Task: estimate the HSE06 on r²SCAN geometries result for an O atom (bonded to 1 In and 3 Zn at 1.98 to 2.19 Å) in amorphous In-Ga-Zn-O (In:Ga:Zn = 5:1:6) (quenched, defect-free, sample ID 6) (remark: such values missed their lab check; a learned potential made the glass).
Answer: C_Q (e²qQ/h) of ¹⁷O 2.86 MHz

Q: What does HSE06 give for a nearest-neighbor Mn$_{\mathrm{Ga}}$–Ca$_{\mathrm{Ga}}$ pair in GaN (charge 0, spin 3/2, about Cs symmetry, nucleus: Ga with 4 N at 1.94 to 1.97 Å, 3.14 Å from the atom with the most spin, mean of 2 alike) (remark: the isotropic part lacks core polarization)?
A: The gallium-69 contact hyperfine constant is 13.4 MHz and the ⁶⁹Ga anisotropic hyperfine parameter b (A∥ = a + 2b) is 0.80 MHz.

Q: What does r2SCAN give for a Zn atom (bonded to 4 O; 3.26 Å from the defect) at an O vacancy holding two H (charge 0; as two H on metals; the missing O was bonded to 3 In and 1 Zn; nearest metals Zn at 1.9 Å, In at 2.1 Å, In at 2.2 Å, In at 2.8 Å and In at 3.0 Å) in amorphous In-Zn oxide (In:Zn = 1:1) (remark: not checked against measurements; a learned potential made the glass; with the core hole its sign may differ)?
A: The initial-state Zn 1s core-level shift (CLS) from the mean Zn binding energy in the defect-free film is 0.10 eV and the initial-state chemical shift of the Zn 1s XPS binding energy from the same atom's defect-free value is -0.14 eV.

Q: What does rev-vdW-DF2//r²SCAN+rVV10 give for the reaction SiCl3* + H* → SiCl2* + HCl(g) (elimination from an adsorbed fragment; the group's Cl leaves with the other site's H) at two bonded surface atoms (Ge-SiCl3 and Ge-H) on otherwise H-covered Ge(110) (1.36 nm² cell) (remark: not checked against measurements)?
A: The energy of reaction to the separated products, best of the sites examined is 2.19 eV.

Q: What does r²SCAN+rVV10//rev-vdW-DF2 give for the reaction MoO2Cl2* → MoOCl2* + O* on Mo(110) precovered with 3.6 C2H5 per nm² (1.12 nm² cell) (remark: the same calculation in rev-vdW-DF2 missed its lab check on clean surfaces' barriers; the layer rearranges into a higher form than its reference, and a lower one may exist; it may split as it lands)?
A: The reaction barrier measured from the adsorbed reactant is 0.09 eV.

Task: estimate the transition-state theory on r²SCAN+rVV10 result for the reaction Si-C + HCl → Si-Cl + H-C of one molecule with one Si-C bond in hydrogenated a-SiC containing 42 atom % H (Si$_{40}$C$_{44}$H$_{60}$ supercell) (at one 1.9 Å bond chosen for a low-lying TS, where the attacked Si has 4 C neighbors and the leaving C has 4 Si, at 84°, 104° and 136° to the bond) (remark: not checked against measurements; the glass is a bond-switching model; the highest of 2 saddles; rough, as the saddle's unstable mode wasn't resolved; no tunnelling or back reaction).
Answer: base-10 logarithm of the ZPE-inclusive rate prefactor in s⁻¹ at 900 °C 12.2

Task: estimate the r²SCAN molecular dynamics result for one impact of a neutral 25 eV H atom on rearranged form of amorphous Si3N4 with NH2 and NH (incident along the normal, aimed at a point 0.1 Å from the highest Si atom, on a line that passes 0.60 Å from H 0.7 Å above the top and 0.66 Å from N at the top, slab at 0 K, depths below the host's highest atom, negative above it) (remark: one trajectory, not a mean; a learned potential made the glass).
Answer: increase in potential energy at t = 0.1 fs -0.01 eV, increase in potential energy at t = 1 fs -0.01 eV, increase in potential energy at t = 2 fs 0.06 eV, increase in potential energy at t = 2.9 fs 0.67 eV, increase in potential energy at t = 3.8 fs 3.46 eV and increase in potential energy at t = 4.8 fs 4.88 eV

Task: estimate the r²SCAN+rVV10 result for a C atom (in C12H21O5Ti; bonded to 3 H and O; one of 2 alike) of the adsorbed product of the step O-Ti(C5Me5)(OMe)2* + O3 → O-Ti(OMe)2(C5Me5O3)* (earlier: Ti(C5Me5)(OMe)3 binds at O-H and loses OMe as MeOH) on hydroxylated α-cristobalite SiO$_{2}$(101) (single silanols, 4.9 OH/nm²) (adsorbate coverage of 0.61 per nm²) (remark: the product may have lower forms).
Answer: interatomic distance between bonded C and H atoms 1.09 angstrom, interatomic distance between bonded C and O atoms 1.41 angstrom and Δz above the uppermost heavy atom of the adsorbate-free surface 2.3 angstrom

Task: estimate the r²SCAN with HSE06 band edges result for an Au$_{\mathrm{i}}$ center in cubic ordered Ga$_{0.75}$Al$_{0.25}$P (#215) (ordered alloy, chemical potentials referenced to the elemental phases) (remark: a lower state may be missing; not checked against measurements).
Answer: defect formation enthalpy with the Fermi energy at midgap 3.00 eV and lowest-formation-energy charge state at midgap 1 e

Q: What does r²SCAN+rVV10 on rev-vdW-DF2 geometries give for an ordered monolayer of the thiol C11H22S (R-SH → RS* + ½ H2, R = undec-10-enyl) on (110) face of bare tantalum (remark: this kind of calculation missed its lab check)?
A: The surface coverage that minimizes the energy per molecule (out of 3.72, 4.35 and 5.21) is 3.72 molecules/nm².

Task: estimate the HSE06 on r²SCAN geometries result for Si-site Ru impurity at the Frank partial bounding an extrinsic stacking fault in cubic Si (#227) (Burgers vector 1/3⟨111⟩, line along ⟨110⟩, fault plane (111), core structure: 5/7 ring, with every atom fourfold, one defect per 15.4 Å of line) (remark: not checked against measurements).
Answer: equilibrium charge state q at the dislocation core for E$_{F}$ = E$_{VBM}$ + E$_{g}$/2 0.00 e and equilibrium charge state q in the bulk for E$_{F}$ = E$_{VBM}$ + E$_{g}$/2 0.00 e

Q: What does RPBE on r²SCAN geometries give for an Nb atom inserted into amorphous W$_{50}$Si$_{20}$N$_{30}$ (largest-void insertion with ionic relaxation, mean of the per-site values) (remark: not checked against measurements; a learned potential made the glass; an estimate, as the glass settled further at some sites)?
A: The solution energy with bulk niobium as the reference state is -0.46 eV.

Task: estimate the PBEsol result for Zr at the coincidence interface of Cu(111) with Ta-terminated rock-salt TaN(111) (one solute atom per 0.72 nm², matched at 13:9 surface cells, rotated by 13.9°, TaN strained by -2.3% and -2.3%) (remark: not checked against measurements; an idealized interface, with no sites tried inside the TaN; the partner has distorted).
Answer: min E$_{seg}$ vs. substitutional solute in bulk Cu (E$_{seg}$ < 0: segregation favored) -0.37 eV

Task: estimate the r2SCAN result for cubic BP (100) (#216) (P atom 2.26 Å below the topmost atom on the P-terminated side of a relaxed 18.1 Å thick (1×1) slab, other side B-terminated, cleaved between planes 1.13 Å apart) (remark: may depend on the slab's thickness).
Answer: vertical shift from the bulk lattice site (positive towards the vacuum) -0.01 angstrom, in-plane displacement from the bulk position 0.00 angstrom, net Bader charge -0.60 e and minimum P-B distance 1.962 angstrom

Q: What does harmonic transition-state theory on r²SCAN+rVV10//rev-vdW-DF2 give for the reaction HF* → F* + H* on Al/Cu-terminated θ-CuAl2(101) (remark: the same calculation in rev-vdW-DF2 missed its lab check on barriers)?
A: The base-10 logarithm of the forward reaction rate constant in s⁻¹ at 200 °C is 12.7, the base-10 logarithm of the forward reaction rate constant in s⁻¹ at 300 °C is 12.5, the base-10 logarithm of the forward reaction rate constant in s⁻¹ at 400 °C is 12.3, the lg(k$_{rev}$/s⁻¹) at 300 °C, site-normalised, unit coverages is -3.3 and the log10 γ at 300 °C, γ = reaction probability per gas-surface collision is -0.1.

Q: What does r2SCAN give for a Ga atom (bonded to 6 O; 2.85 Å from the defect) at interstitial H (charge -1; as H on metal; nearest metals Ga at 1.6 Å, Ga at 1.8 Å, Ga at 2.8 Å, Ga at 2.8 Å and Ga at 3.0 Å) in amorphous Ga2O3 (remark: not checked against measurements; a learned potential made the glass; usually not the lowest form at this charge; includes a lasting rearrangement of the glass; without the cell's charged background, about 0.2 eV higher per unit of positive charge; with the core hole its sign may differ)?
A: The initial-state Ga 1s core-level shift (CLS) from the mean Ga binding energy in the defect-free film is 0.01 eV and the initial-state chemical shift of the Ga 1s XPS binding energy from the same atom's defect-free value is 0.04 eV.

Q: What does r²SCAN+rVV10 give for a Sc$_{\mathrm{Ga}}$ center in tetragonal ordered Ga$_{0.5}$Al$_{0.5}$Sb (#115) (chemically ordered alloy)?
A: The Bader charge of the Sc atom in charge state 0 is 1.58 e.

Task: estimate the RPBE//rev-vdW-DF2 result for the reaction Rh(C2H4)2(acac)* → Rh(C2H4)(acac)* + C2H4* on Rh(211) precovered with 7.9 O per nm² (1.78 nm² cell, acac: acetylacetonate) (remark: the surface itself rearranges; DFT didn't follow the whole path; it binds differently on the clean surface).
Answer: ΔE$_{a}$,app (covered − clean), with gas-phase reference states 1.94 eV

Task: estimate the ωB97M-V/SMD//B3LYP-D4 result for HF-induced splitting of Zr(OH)$_{2}$F-OZr(OH)$_{3}$ (ZrO$_{2}$ model cluster) at its Zr–O bond with H$_{3}$O⁺ as co-reactant under aqueous conditions (pathway with the new ligand coordinating to the metal first, 3 additional explicit waters, preformed etchant complex at 1 mol/L) (remark: this method missed its lab check; the metal has fewer neighbors than in many solids, so may react far more easily than its film; the metal may hold too few waters; ωB97M-V's barriers on metals are below measured ones; forms with a further bridge, which can be much lower, were left out).
Answer: ΔG‡ component at 25 °C from the electronic energy in vacuum 114.9 kJ mol⁻¹, implicit solvation contribution to the free energy barrier at 25 °C -57.4 kJ mol⁻¹, zero-point energy contribution to the Gibbs free energy of activation at 25 °C -5.2 kJ mol⁻¹, thermal enthalpy term in the activation free energy at 25 °C -0.1 kJ mol⁻¹ and entropy correction (-TΔS) to the Gibbs activation energy at 25 °C 0.5 kJ mol⁻¹

Q: What does optB88-vdW//rev-vdW-DF2 give for the reaction Si2Cl6* → SiCl2SiCl3* + Cl* on Si-terminated tetragonal MoSi2(112) precovered with 3.0 (Cp) per nm² (slab area 1.65 × 10⁻¹⁴ cm² per cell) (remark: the same calculation in rev-vdW-DF2 missed its lab check on clean surfaces' barriers; the layer rearranges into a higher form than its reference, and a lower one may exist; the search may have missed a lower arrangement of the layer; the clean surface's cell may differ in width; the clean surface's value is doubtful; it binds differently on the clean surface)?
A: The ΔE$_{a}$,app (covered − clean), with gas-phase reference states is 0.50 eV.

Q: What does PBEsol on r²SCAN+rVV10 geometries give for a shorted metal-ferroelectric-metal structure of Pca2_1 Hf$_{0.5}$Zr$_{0.5}$O$_{2}$(001) with Ta-terminated TaN(111) as top and bottom electrodes (8 cation planes thick, ordered alloy, rock-salt TaN strained to fit the film, abrupt single-domain model, polarization counted from cubic fluorite, with 1/2 O removed and 1/2 F added for each outermost cation at its top interface, polarized toward the top interface) (remark: the same calculation in HSE06 missed its lab check; an electrode reconstructed)?
A: The φ$_{Bn}$ at the interface where P points from the electrode into the film is 0.68 eV, the n-type SBH (polarization into the interface) is 1.32 eV, the φ$_{Bp}$ at the interface where P points from the electrode into the film is 3.36 eV and the Schottky barrier for holes Φ$_{Bp}$ (P toward the contact) is 2.73 eV.

Task: estimate the r2SCAN result for an N vacancy near the interface of Si3N4 on the polar faces of Al0.25Ga0.75N (5.0 Å into the amorphous Si3N4 from interface 1, the metal face, (0001), of Al0.25Ga0.75N against Si3N4, total charge +1, reaction: among the atoms of the N vacancy + H2, a step that breaks Si-N, Si-N and H-H and forms H-Si, N-Si, Si-H, Si-H and Si-N) (remark: one path at one site in one model; a more direct path may be much lower; the top is that of the reactants' approach, before the bond breaks; only H's modes are counted, with one too many at the saddle; not checked against measurements).
Answer: forward-barrier shift from zero-point motion with hydrogen -0.011 eV, zero-point energy correction to the forward activation energy, with deuterium -0.007 eV, zero-point energy correction to the reverse barrier for hydrogen -0.103 eV, ΔZPE of the reverse barrier with deuterium -0.073 eV, change in reaction energy due to zero-point energy, for hydrogen 0.093 eV and ΔE$_{ZPE}$ (reaction, D) 0.066 eV

Task: estimate the r²SCAN-D4/SMD//B3LYP-D4 result for the reaction of HF$_{2}$⁻ with Si(CH$_{2}$NH$_{2}$)(OH)$_{2}$-OSiH$_{3}$ in water that breaks the Si-O bond (cluster model of a low-k film or silane monolayer) (extra explicit waters: 3, etchant: 1 M, mechanism: associative) (remark: this method missed its lab check).
Answer: Gibbs free energy of association of the separated reactants into the reactant complex at 25 °C -34.6 kJ mol⁻¹, first transition-state free energy referenced to the reactants at infinite separation (silicon–fluorine bond formation, 25 °C) -11.0 kJ mol⁻¹, free energy ΔG of the reaction intermediate referenced to infinitely separated reactants (adduct, 25 °C) -29.2 kJ mol⁻¹, Gibbs free energy change ΔG on going from the separated reactants to the second TS (Si–O scission) at 25 °C 10.9 kJ mol⁻¹ and G(product complex) − G(separated reactants) at 25 °C -22.4 kJ mol⁻¹

Q: What does HSE06 on r²SCAN geometries give for a Zn atom (bonded to 4 O; 2.36 Å from the defect) at two interstitial H from a split H2 (charge 0; as one H on metal and a hydroxyl; the metals nearest to either H are In at 1.8 Å, Zn at 2.3 Å, Zn at 2.4 Å, In at 2.8 Å and In at 2.8 Å) in amorphous In-Zn-O with In:Zn = 5:1 (remark: such values missed their lab check; a learned potential made the glass)?
A: The ⁶⁷Zn quadrupole coupling C_Q (eQV_zz/h) is -30.0 MHz.

Task: estimate the RPBE on r²SCAN geometries result for a Ga$_{\mathrm{V}}$ center in trigonal V$_{2}$N (#162) (remark: not checked against measurements).
Answer: heat of solution of gallium (references: bulk Ga and bulk V) 2.61 eV

Task: estimate the r²SCAN ΔSCF on r²SCAN+rVV10 geometries result for a surface O atom (bonded to Ir, and to C of the adsorbate; 0.7 Å above the adsorbate-free surface's top heavy atom) beside reacted Co(CO)3(NO) (split into C2CoNO3 (on Ir) and CO (on Ir and O)) on Ir(111) slab with a p(2×2) array of O adatoms in threefold fcc positions (¼ monolayer) (adsorbate coverage of 0.98 per nm²) (remark: its lab check passed, but had no case like this; other products may be lower).
Answer: O 1s core-level binding energy relative to E$_{F}$ (calibrated against one experimental peak) 530.64 eV

Q: What does binary-encounter-Bethe (BEB) theory on G0W0 levels//ωB97X-D3(BJ) give for gaseous ZnH(SiMe3) (name: hydrido(trimethylsilyl)zinc) (remark: not checked against measurements)?
A: The k$_{iz}$ (Maxwellian, T$_{e}$ = 2 eV) is 5.9e-16 m³/s, the k$_{iz}$ (Maxwellian, T$_{e}$ = 3 eV) is 4.3e-15 m³/s, the k$_{iz}$ (Maxwellian, T$_{e}$ = 5 eV) is 2.6e-14 m³/s and the k$_{iz}$ (Maxwellian, T$_{e}$ = 10 eV) is 1.3e-13 m³/s.

Task: estimate the ωB97M-V/SMD//B3LYP-D4 result for the aqueous oxidation of the Si-C bond of Si(OSiH3)(OH)2-CH3 (a cluster model of a low-k organosilicate) by H2O2 with F⁻ (3 further explicit waters, etchant at 1 mol/L, its parts already together, multistep oxidation) (remark: this method missed its lab check).
Answer: Gibbs free energy of association of the separated reactants into the reactant complex at 25 °C 7.8 kJ mol⁻¹, free energy of TS1 (Si–O formation with H transfer) relative to the isolated reactants at 25 °C 75.4 kJ mol⁻¹, free energy ΔG of the reaction intermediate referenced to infinitely separated reactants (adduct, 25 °C) 64.9 kJ mol⁻¹, Gibbs energy of the second transition state relative to the separated reactants (C-O forms, Si-C breaks, O-O breaks and 2 H transfers, 25 °C) 159.4 kJ/mol and G(product complex) − G(separated reactants) at 25 °C -332.0 kJ mol⁻¹

Q: What does HSE06-D3(BJ)//r²SCAN+rVV10 give for the ligand transfer F* + Ga(CH3)3 → CH3* + GaF(CH3)2, which hands CH3 to a top Hf atom (originally bonded to 5 F and 3 O) on fluorinated monoclinic HfO2(-111), with 18.3 F per nm² (1.31 nm² cell) (remark: r2SCAN+rVV10 missed its lab check on barriers; a lower path may exist; a more strongly bound state lies off this path; the starting site has a lower form; the surface is metastable, as it has a lower form)?
A: The overall activation energy with desorption included, taken as the largest climb from any state to a later one is 1.57 eV.

Q: What does PBEsol give for tetragonal (P42/nmc) ZrO2 with Gd on 12.5% of the cation sites and compensating vacancies on 3.12% of the O sites (clamped to the polar phase's (111) plane at +2% biaxial strain, in its own lowest orientation, one quasi-random Zr28Gd4O62 cell) (remark: the same calculation in r2SCAN+rVV10 missed its lab check; the polar phase is strongly distorted; a more distorted form of the stress-free polar phase is lower; the tetragonal cell is distorted, and is tetragonal only on average)?
A: The energy relative to the polar o-phase (Pca2_1) film is -44.0 meV per formula unit.

Task: estimate the RPBE//rev-vdW-DF2 result for the reaction TiCp2* → Ti(Cp)* + (Cp)* on Si-terminated C49-TiSi2(021) (axes a < c < b) (remark: the surface itself rearranges).
Answer: reaction barrier measured from the adsorbed reactant 0.58 eV

Task: estimate the r²SCAN+rVV10 on rescaled r²SCAN geometries result for a H$_{\mathrm{i}}$ center in tetragonal TiTaN$_{2}$ (#141) (at 1 bar H$_{2}$, assuming no compound formation) (remark: not checked against measurements; the real crystal is probably full of vacancies, unlike this ideal one).
Answer: base-10 logarithm of the solid solubility of hydrogen at 100 °C in atoms per matrix atom -31.0, base-10 logarithm of the solid solubility of hydrogen at 400 °C in atoms per matrix atom -18.8 and base-10 logarithm of the solid solubility of hydrogen at 800 °C in atoms per matrix atom -13.2